Q: What does r²SCAN give for V_Ga near the interface of SiO2 on polar Al0.25Ga0.75N surfaces (0.8 Å into the Al0.25Ga0.75N from interface 1, the metal face, (0001), of Al0.25Ga0.75N against SiO2, at a site bonded to 3 N + 1 O) (remark: one site in one model; includes a wider rearrangement of the stack; the same calculation in HSE06 missed its lab check)?
A: The transition level above valence band of Al0.25Ga0.75N (+2/+1) is 1.38 eV and the transition level above valence band of Al0.25Ga0.75N (+1/-2) is 1.54 eV.